r2SCAN predicts that Y3Zn9Sn2 [Immm] has an average Y Bader charge of 1.63 e, an average Zn Bader charge of -0.42 e and an average Sn Bader charge of -0.56 e. r2SCAN gives austinite calcium zinc arsenate hydroxide an average Ca Bader charge of 1.66 e, an average Zn Bader charge of 1.40 e, an average H Bader charge of 0.63 e, an average As Bader charge of 2.79 e and an average O Bader charge of -1.30 e. r2SCAN gives La2Cu5Au5 [Pmmm] an average La Bader charge of 1.67 e, an average Cu Bader charge of 0.04 e and an average Au Bader charge of -0.70 e. r2SCAN gives ScFeGe [P-62m] an average Sc Bader charge of 1.53 e, an average Fe Bader charge of -0.07 e and an average Ge Bader charge of -1.46 e. r2SCAN gives AuGeSi [Amm2] an average Au Bader charge of -0.72 e, an average Ge Bader charge of -0.02 e and an average Si Bader charge of 0.74 e. r2SCAN gives Ti6RhTe2 [P-62m] an average Ti Bader charge of 1.02 e, an average Rh Bader charge of -2.54 e and an average Te Bader charge of -1.78 e. r2SCAN predicts that TiV2 [P63/mmc] has an average Ti Bader charge of 1.08 e and an average V Bader charge of -0.54 e. r2SCAN predicts that Rh2AgSn [Fm-3m] has an average Rh Bader charge of -0.41 e, an average Ag Bader charge of 0.04 e and an average Sn Bader charge of 0.77 e. r²SCAN+U gives ZnCoO(PO4) [P-1] an average Zn Bader charge of 1.41 e, an average Co Bader charge of 1.81 e, an average P Bader charge of 3.87 e and an average O Bader charge of -1.42 e. r2SCAN predicts that Sc2MnIr5B2 [P4/mbm] has an average Sc Bader charge of 1.69 e, an average Mn Bader charge of 0.88 e, an average Ir Bader charge of -0.89 e and an average B Bader charge of 0.09 e. r2SCAN gives Ra3ZnNb2O9 [P-3m1] an average Ra Bader charge of 1.63 e, an average Zn Bader charge of 1.38 e, an average Nb Bader charge of 2.79 e and an average O Bader charge of -1.32 e. r2SCAN predicts that Mn5Sn [Cmmm] has an average Mn Bader charge of 0.16 e and an average Sn Bader charge of -0.79 e. r2SCAN predicts that FeNi6Cu [P4/mmm] has an average Fe Bader charge of 0.53 e, an average Ni Bader charge of -0.09 e and an average Cu Bader charge of 0.03 e. r2SCAN predicts that SrAu2In4 [Cmmm] has an average Sr Bader charge of 1.48 e, an average Au Bader charge of -1.00 e and an average In Bader charge of 0.13 e. r²SCAN+rVV10 predicts that PuSbSe [P4/nmm] has an average Pu Bader charge of 1.60 e, an average Sb Bader charge of -0.42 e and an average Se Bader charge of -1.18 e. r2SCAN gives TiPTe [Immm] an average Ti Bader charge of 1.49 e, an average P Bader charge of -0.84 e and an average Te Bader charge of -0.64 e. r2SCAN predicts that Y5Co2Au2 [P-1] has an average Y Bader charge of 1.52 e, an average Co Bader charge of -1.86 e and an average Au Bader charge of -1.94 e. r2SCAN predicts that HfZr2NbZn8 [R3m] has an average Hf Bader charge of 1.24 e, an average Zr Bader charge of 1.12 e, an average Nb Bader charge of 0.49 e and an average Zn Bader charge of -0.50 e. r2SCAN gives Ti3Ir2CuGa2Al [Amm2] an average Ti Bader charge of 1.45 e, an average Ir Bader charge of -2.16 e, an average Cu Bader charge of -1.36 e, an average Ga Bader charge of -0.11 e and an average Al Bader charge of 1.55 e. r²SCAN+rVV10 gives NiS6F2 [C2/m] an average Ni Bader charge of 1.28 e, an average S Bader charge of 0.04 e and an average F Bader charge of -0.75 e. r2SCAN gives lithium beryllium silicate [Pc] an average Li Bader charge of 0.90 e, an average Be Bader charge of 1.76 e, an average Si Bader charge of 3.31 e and an average O Bader charge of -1.72 e. r2SCAN gives CsCl-type MgAu an average Mg Bader charge of 1.62 e and an average Au Bader charge of -1.62 e. r2SCAN predicts that MgNb5Rh6 [P2/m] has an average Mg Bader charge of 1.58 e, an average Nb Bader charge of 1.11 e and an average Rh Bader charge of -1.19 e. r2SCAN predicts that Cu2Ti5S10 [P-1] has an average Cu Bader charge of 0.67 e, an average Ti Bader charge of 1.78 e and an average S Bader charge of -1.03 e. r²SCAN+rVV10 gives Ba2ZnZrTe5 [Cmc21] an average Ba Bader charge of 1.40 e, an average Zn Bader charge of 0.55 e, an average Zr Bader charge of 1.84 e and an average Te Bader charge of -1.04 e. r2SCAN gives AcPdScSe3 [P21/m] an average Pd Bader charge of -0.26 e, an average Sc Bader charge of 1.76 e, an average Ac Bader charge of 1.94 e and an average Se Bader charge of -1.15 e. r²SCAN+rVV10 gives Ba2In2As3 [C2/m] an average Ba Bader charge of 1.32 e, an average In Bader charge of 0.52 e and an average As Bader charge of -1.23 e. r2SCAN gives Sc2Zr2CBi2 [I4/mmm] an average Sc Bader charge of 1.48 e, an average Zr Bader charge of 1.31 e, an average C Bader charge of -2.29 e and an average Bi Bader charge of -1.63 e. r²SCAN+rVV10 gives In3AlAs4 [P-43m] an average In Bader charge of 0.84 e, an average Al Bader charge of 2.05 e and an average As Bader charge of -1.14 e. r2SCAN predicts that ZrMnNi4 [F-43m] has an average Zr Bader charge of 1.60 e, an average Mn Bader charge of 0.53 e and an average Ni Bader charge of -0.53 e. r²SCAN+rVV10 predicts that TaHTeSe [R3m] has an average Ta Bader charge of 1.69 e, an average H Bader charge of -0.49 e, an average Te Bader charge of -0.44 e and an average Se Bader charge of -0.75 e. r2SCAN gives Ca2Au6Sn3 [P-62m] an average Ca Bader charge of 1.48 e, an average Au Bader charge of -0.67 e and an average Sn Bader charge of 0.36 e.